Simulation summary

Compound & Case & Method & Remark & Result \\
\hline
an adlayer of SiH on Ru(10-11) & 0.93 nm² cell & rev-vdW-DF2 & - & work function (8.6 per nm²) 4.75 eV; mean Bader charge per adsorbate (8.6 per nm²) 0.44 e; work function (9.7 per nm²) 4.55 eV; mean Bader charge per adsorbate (9.7 per nm²) 0.47 e; work function (11.9 per nm²) 4.26 eV; mean Bader charge per adsorbate (11.9 per nm²) 0.49 e \\
F-43m SiGe host with nitrogen incorporated at 3.7% of the silicon lattice positions (8.7×10²⁰ cm⁻³) & ordered alloy, periodic array of neutral dopants, at the undoped r2SCAN lattice, no spin-orbit coupling & HSE06 on r2SCAN geometries & not checked against measurements & calculated mean energy of the impurity band in the gap (above the valence band edge) 0.57 eV; calculated bottom of the impurity band in the gap (above the valence band edge) 0.00 eV; calculated top of the impurity band in the gap (above the valence band edge) 0.97 eV; filling of the impurity band in the gap 50 %; share on N of the impurity band in the gap 12 %; share on N's neighbors of the impurity band in the gap 37 % \\